Simulation summary

| crystal | system | functional | remark | result |
|---|---|---|---|---|
| cleavage of bromine from surface-bound SiBr2, with SiBr and Br both staying adsorbed, on Mo3Si(110) terminated by silicon | - | harmonic transition-state theory on optB88-vdW//rev-vdW-DF2 | the same calculation in rev-vdW-DF2 missed its lab check on barriers | log10 of the forward rate constant in s⁻¹ (200 °C) 10.2; log10 of the forward rate constant in s⁻¹ (300 °C) 10.7; log10 of the forward rate constant in s⁻¹ (400 °C) 11.1; log10 of the backward rate constant in s⁻¹ (300 °C, per site at unit coverages) 10.0; log10 of the reaction probability per collision from the gas (300 °C) 0.0 |
| gas-phase dissociation Hf(NMe2)2(OEt) → Hf(NMe2)2 + OEt | - | B2GP-PLYP-D3(BJ)//ωB97X-D3(BJ) | not checked against measurements; a structure keeps a stray imaginary mode | bond dissociation energy at 0 K 5.00 eV |
| gas-phase reaction ReCl3 → ReCl2 + Cl | - | a collision-limit estimate on CCSD(T)//PBE0-D3(BJ) | not checked against measurements; a ground state's spin is unsure | log10 of an upper bound on the high-pressure rate constant in s⁻¹ (200 °C) -17.7; log10 of an upper bound on the high-pressure rate constant in s⁻¹ (300 °C) -11.9; log10 of an upper bound on the high-pressure rate constant in s⁻¹ (400 °C) -7.9 |
| pair of neutral Mg and Ga atoms in vacuum | lowest electronic state found, classical scattering by the repulsive part of the potential, Ga striking Mg at rest, by laboratory energy | scalar-relativistic r²SCAN | not checked against measurements | nuclear stopping cross section (at 387 eV) 435 eV Å²; nuclear stopping cross section (at 1161 eV) 773 eV Å²; nuclear stopping cross section (at 3869 eV) 1250 eV Å²; nuclear stopping cross section (at 11606 eV) 1720 eV Å² |
| dissociative ionization of gaseous ReO2(NH2) by electron impact to give ReO2 + NH2⁺ + 2 e⁻ | - | CCSD(T)//ωB97X-D3(BJ) | not checked against measurements; some of this molecule's thresholds have a large triples correction | thermochemical threshold energy at 0 K 15.80 eV |
| β-Si3N4(0001) with 6.0 NH2/nm² and 6.0 NH/nm² | band of the antisymmetric Si-C stretch of CH3 bonded to Si (mixed with the rock of CH3 bonded to Si; skeletal bend at Si bonded to two C, Cl and N; one mode per cell) at the reacting site after the step N-H* + SiMe3Cl → N-SiMe2Cl* + CH4, 1.5 nm² cell | r²SCAN+rVV10 | the product may have lower forms | mean length of the stretching bonds 1.858 Å; Cartesian force constant between the bond's two atoms (along the bond) 15.3 eV/Å²; share of the named motion in the band 41 % |
| amorphous InGaZnO4 generated with a cooling rate of 270 K/ps | O vacancy (charge +1; the missing O was bonded to 1 In, 1 Ga and 1 Zn; nearest metals Zn at 1.7 Å, Ga at 2.1 Å, In at 2.5 Å, Ga at 3.2 Å and Ga at 3.5 Å) | LAK on r²SCAN geometries | not checked against measurements; a learned potential made the glass; this form is never the stable one in HSE06 | standard deviation of the whole ESR pattern from In, Ga and H hyperfine splittings 43.4 mT; standard deviation of the whole ESR pattern from In, Ga and H hyperfine splittings (without the nucleus that adds most) 10.2 mT; participation ratio of the spin (as a share of a cell of about 170 atoms) 0.053 |
| clean CoSi2(111) surface with Si–Co–Si trilayer termination | surface Si atom (bonded to 4 Co and 2 Si, and to Hf of the adsorbate; 1.5 Å below the adsorbate-free surface's top heavy atom) beside reacted HfCl4 (split into Cl3Hf (on Co and Si) and Cl (on Co and Si)), coverage 0.91 per nm² | r²SCAN on r²SCAN+rVV10 geometries | other products may be lower | Bader charge of Si (ground state) 0.60 e; Bader charge of Si (with the core hole, counting its charge) -0.46 e |